First-principles data

| crystal | space group | case | theory | result |
|---|---|---|---|---|
| TiNb2N3 | C2/m | C2/m order | PBE | density of states within about 0.4 eV of the Fermi level 0.439 states/eV per atom |
| ZrMnSi | Pnma, No. 62 | AFM, alternating (010) planes | PBEsol | density of states within about 0.4 eV of the Fermi level 0.722 states/eV per atom; largest spin moment on one atom 2.120 μB; energy relative to the ferromagnetic start 2.29 meV per Mn atom |